{"compound": "Li5Cd4", "space_group": "P-3m1", "method": "DFT-r2SCAN", "enthalpy of formation [eV per atom]": -0.24}
{"compound": "Ti3WC4", "space_group": "P-6m2, #187", "method": "AM05", "enthalpy of formation [eV per atom]": -0.12}
{"compound": "Mg3CdO4", "space_group": "P3m1", "method": "PBEsol+D3(BJ)", "enthalpy of formation [eV per atom]": -2.24}
{"compound": "AuIn4AlTe8", "space_group": "P-42m", "method": "AM05", "remark": "doubtful: it includes the strain energy of another functional's geometry", "enthalpy of formation [eV per atom]": -0.27}